Computed values

the intermediate in the aqueous cleavage of the Sb-O bond of Sb(OH)2-OSb(OH)2 (a cluster model of the native oxide of a III-V compound of Sb) by H3PO4, 3 further explicit waters, etchant at 1 mol/L, associative path; at this point: adduct by ωB97M-V/SMD//B3LYP-D4 => WBI of the Sb–O bond to the leaving group 0.20, IAO partial charge of the central Sb 1.65 e, IAO charge on the leaving O -0.89 e